Computed values

According to r²SCAN, the Re_Ti defect in rhombohedral PZT 50/50 [R3m] (remark: the spin is unsure; this charge state isn't settled) has a μ_Re in the PAW sphere at defect charge state q = +2 of 0.74 μB, a μ_Re in the PAW sphere at defect charge state q = +1 of 1.53 μB and a μ_Re in the PAW sphere at defect charge state q = 0 of 2.34 μB.